Computed values

Within r2SCAN meta-GGA, N4 Tb3 Th1 (space group Cmmm) is found to have a formation energy of -1.90 eV/atom.

The (111) surface of SmCu4Ag (space group F-43m) was studied in the study of adsorption in HSE06 (starting from r2SCAN's structures), where its adsorption energy of S by HSE06 equals -2.751 eV.

Within DFT (PBEsol), Ni4 Sc5 Si6 (space group Immm) is found to have a shear modulus of 84 GPa and a Young's modulus of 208 GPa.

Al8 Fe3 (space group C2/c) was studied in r2SCAN meta-GGA, where its volume equals 13.5 Å³/atom.

Within r2SCAN meta-GGA, the N4 Y1 Zr5(401) surface (space group C2/m) is found to have a work function of 3.42 eV.

Within r2SCAN with spin-orbit coupling, by independent particles and with the shift to HSE06's gap, where absorption reaches 1 per μm, Sr4BiAsO (space group I4mm) (gap: HSE06, wavelength: 589, thickness: 500) is found to have a photon energy at which absorption reaches 1 per μm with spin-orbit coupling of 1.38 eV.

Within r2SCAN+rVV10, Ge1 La1 O6 Sb1 (space group P312) is found to have a volume of 13.2 Å³/atom.

InSnBr3 (space group R3c) was studied in r2SCAN+rVV10, where its shear modulus equals 3 GPa and its Young's modulus equals 9 GPa.

Within the study of adsorption in HSE06+D4 (starting from r2SCAN+rVV10's structures), the As1 Cs1 Sr1 Te3(100) surface (space group P21/c) (remark: at this coverage) is found to have an adsorption energy of H by HSE06+D4 of 0.89 eV.

The (010) surface of InNbO4 (space group P2/c) was studied in r2SCAN+rVV10, where its ionization energy equals 7.34 eV.

Within DD-RSH-CAM, Bi3AlO6 (space group Cmc21) is found to have a computed band gap by DD-RSH-CAM of 4.61 eV.

Within r2SCAN+rVV10, H2 I1 Pr1 (space group R-3m) is found to have a volume of 20.0 Å³/atom.